{"formula": "Fe2Pt2Pd5", "sg": "C2/m", "xc": "vdW-DF", "DOS within ~0.2 eV of E_F [states/eV per atom]": 0.847, "spin polarization near the Fermi level [%]": -23.92, "maximum local spin moment [μB]": 3.116}
{"formula": "(11-20)-oriented PdAu3Sn6 surface", "sg": "P3m1", "case": "thickness t = 4.5 Å", "xc": "HSE06", "DOS within ~0.2 eV of E_F [states/eV per atom]": 0.466}
{"formula": "(110)-oriented Zr4Zn3Al surface", "sg": "P4/mmm", "case": "thickness t = 10.8 Å", "xc": "r2SCAN", "DOS within ~0.2 eV of E_F [states/eV per atom]": 0.947}
{"formula": "(110)-oriented Heusler ScPd2Al surface", "sg": "Fm-3m", "case": "thickness t = 8.9 Å", "xc": "PBEsol", "remark": "doubtful", "DOS within ~0.2 eV of E_F [states/eV per atom]": 0.578}
{"formula": "(10-10)-oriented CrRh5 surface", "sg": "P-62m", "case": "thickness t = 16.0 Å", "xc": "HSE12s", "DOS within ~0.2 eV of E_F [states/eV per atom]": 0.806}
{"formula": "(11-20)-oriented MnMoP2 surface", "sg": "P6_3/mmc", "case": "thickness t = 8.0 Å", "xc": "PBEsol", "remark": "doubtful", "DOS within ~0.2 eV of E_F [states/eV per atom]": 0.805, "spin polarization near the Fermi level [%]": -7.97, "maximum local spin moment [μB]": 1.356}
{"formula": "pentavanadium trisilicide (V5Si3)", "sg": "I4/mcm", "case": "(101) slab, thickness t = 8.4 Å", "xc": "HSEsol", "DOS within ~0.2 eV of E_F [states/eV per atom]": 0.426}
{"formula": "SrAu3", "sg": "R-3m", "xc": "AM05", "DOS within ~0.2 eV of E_F [states/eV per atom]": 0.315, "Fermi velocity averaged over the Fermi surface [10⁵ m/s]": 8.778}
{"formula": "(111)-oriented Sc6In2N surface", "sg": "Fm-3m", "case": "thickness t = 20.6 Å", "xc": "HSE06", "DOS within ~0.2 eV of E_F [states/eV per atom]": 0.753}
{"formula": "(010)-oriented SrMg5Pd2 surface", "sg": "Immm", "case": "thickness t = 12.2 Å", "xc": "WC", "remark": "doubtful", "DOS within ~0.2 eV of E_F [states/eV per atom]": 0.503}
{"formula": "(10-10)-oriented GdLa2O3 surface", "sg": "P-3m1", "case": "thickness t = 12.2 Å", "xc": "r2SCAN", "DOS within ~0.2 eV of E_F [states/eV per atom]": 0.341, "spin polarization near the Fermi level [%]": -10.86}
{"formula": "MnCuGa", "sg": "P-62m", "xc": "mBEEF", "DOS within ~0.2 eV of E_F [states/eV per atom]": 0.474, "spin polarization near the Fermi level [%]": -36.93, "maximum local spin moment [μB]": 3.769}
{"formula": "(100)-oriented Mn3Co surface", "sg": "I4/mmm", "case": "thickness t = 3.5 Å", "xc": "HSE12", "DOS within ~0.2 eV of E_F [states/eV per atom]": 0.247, "spin polarization near the Fermi level [%]": 2.68, "maximum local spin moment [μB]": 4.171}
{"formula": "(311)-oriented L12 trinickel aluminide surface", "case": "thickness t = 5.3 Å", "xc": "vdW-DF2", "DOS within ~0.2 eV of E_F [states/eV per atom]": 1.137, "spin polarization near the Fermi level [%]": -26.74, "maximum local spin moment [μB]": 0.419}
{"formula": "Ti3MoNi2", "sg": "P4/mmm", "case": "(110) surface, 4.4 Å film", "xc": "r2SCAN", "remark": "doubtful", "DOS within ~0.2 eV of E_F [states/eV per atom]": 1.066}
{"formula": "(100)-oriented Zr6B2CS3 surface", "sg": "C2/m", "case": "thickness t = 22.5 Å", "xc": "HSE06", "DOS within ~0.2 eV of E_F [states/eV per atom]": 0.254}
{"formula": "Y6Al2C", "case": "(111) film, roughly 11 angstroms thick, using the ordered phase's crystallographic axes, outermost aluminum atoms replaced by gallium", "xc": "optPBE-vdW", "DOS within ~0.2 eV of E_F [states/eV per atom]": 0.730}
{"formula": "(100)-oriented Rh5Al surface", "sg": "Cmmm", "case": "thickness t = 11.3 Å", "xc": "BEEF-vdW", "DOS within ~0.2 eV of E_F [states/eV per atom]": 1.349}
{"formula": "(110)-oriented Nb5W3 surface", "sg": "P4/mmm", "case": "thickness t = 6.8 Å", "xc": "r2SCAN", "DOS within ~0.2 eV of E_F [states/eV per atom]": 1.023}
{"formula": "La2Ag2SiSn", "sg": "P3m1", "xc": "r2SCAN", "DOS within ~0.2 eV of E_F [states/eV per atom]": 0.164}
{"formula": "Ru3Ir2NiAl2", "case": "(110) film, roughly 8 angstroms thick, using the ordered phase's crystallographic axes, outermost aluminum atoms replaced by titanium", "xc": "HSE03", "DOS within ~0.2 eV of E_F [states/eV per atom]": 0.626}
{"formula": "Hf5In", "sg": "P-62m", "xc": "PBEsol", "DOS within ~0.2 eV of E_F [states/eV per atom]": 0.714, "modulus of rigidity (Hill average) [GPa]": 59.93, "E_VRH [GPa]": 152.9, "second-order elastic constant C11 [GPa]": 192.0, "second-order elastic constant C12 [GPa]": 64.75, "second-order elastic constant C13 [GPa]": 76.77}
{"formula": "MnCo4Ni4", "case": "(100) film, roughly 11 angstroms thick, using the ordered phase's crystallographic axes", "xc": "PBEsol", "DOS within ~0.2 eV of E_F [states/eV per atom]": 1.282, "spin polarization near the Fermi level [%]": -50.14, "maximum local spin moment [μB]": 2.992}
{"formula": "Sn3AsTe2", "sg": "I4/mmm", "xc": "LDA", "remark": "doubtful", "DOS within ~0.2 eV of E_F [states/eV per atom]": 0.402}